First-principles data

1. Mg1 Sc1 Si2 Te6 [#146], (0001) slab: r2SCAN+rVV10 surface energy 0.2 J/m^2
2. Sc13Ru7IrPt6Si [P1], (10-1) surface: r2SCAN surface energy 2.0 J/m^2
3. O6 Pt2 Rh1 [#136], (100) slab: r2SCAN surface energy 1.8 J/m^2
4. Rb4 S21 Sc15 [#8], (001) slab: r2SCAN surface energy 0.2 J/m^2